Calculations on the complex formed by yttrium substituting for hafnium and carbon substituting for oxygen (Y_Hf–C_O) in o-HfO2 [Pca21, no. 29] (energetically preferred configuration in each charge state) with HSE06 (remark: the supercell may bias an open shell's anisotropy; not checked against measurements) yield a lowest principal value of the force dipole tensor at defect charge q = 0 (positive when it dilates the crystal) of 0.8 eV, a second-largest principal component of the elastic dipole tensor for charge state 0 (positive if the defect expands the lattice) of 16.7 eV and a P1 in the 0 charge state (elastic dipole principal values ordered P1 ≥ P2 ≥ P3, positive for dilatation of the crystal) of 24.1 eV.